First-principles data

crystal  space group  theory  remark  result
Ba₂In₃Sn  Cm  PET-OMAD-S (machine-learned potential)  doubtful: it relaxed to a cell whose proportions differ from the given one's by over 8%  Hill-averaged shear modulus GH 20.40 GPa; Hill Young's modulus EH 51.00 GPa; isotropic Poisson ratio (VRH) 0.250; polycrystalline P-wave velocity 3.073 km s⁻¹; polycrystalline shear wave velocity 1.775 km s⁻¹; ΘD (elastic) 185.7 K
Mg2Cd3S5  I-4m2  PET-OMAD-S (machine-learned potential)  -  Hill-averaged shear modulus GH 16.84 GPa; Hill Young's modulus EH 46.09 GPa; elastic constant C11 87.02 GPa; elastic constant C12 37.28 GPa; elastic constant C13 51.83 GPa; elastic constant C33 68.78 GPa
HfMn₃P₂  I4mm  HSE06  doubtful  Hill-averaged shear modulus GH 57.84 GPa; Hill Young's modulus EH 147.4 GPa; elastic constant C11 166.8 GPa; elastic constant C12 88.65 GPa; elastic constant C13 73.83 GPa; elastic constant C33 175.0 GPa
F₆GaNaSn  P312  PET-MAD-S 1.6 (machine-learned potential)  -  Hill-averaged shear modulus GH 17.15 GPa; Hill Young's modulus EH 46.80 GPa; elastic constant C11 86.45 GPa; elastic constant C12 60.11 GPa; elastic constant C13 45.26 GPa; elastic constant C33 60.70 GPa